## Ta2Pt3S2Se8 (space group P-1), Nb substituting for Ta, 1 in 4
optB88-vdW results
remark: doubtful: it includes the strain energy of another functional's geometry
substitution energy: -0.07 eV

## D019 Ir3W, cadmium substitutional on tungsten, substitution level 1/6
HSE06 results
substitution energy: 1.43 eV

## TiTaIr2Co4 (space group P4mm), Fe substituting for Ir, 1 in 8
r2SCAN results
substitution energy: -0.81 eV

## SrNa2O2 (space group P-3m1), lanthanum substitutional on strontium, substitution level 1/6
PBEsol results
substitution energy: -0.03 eV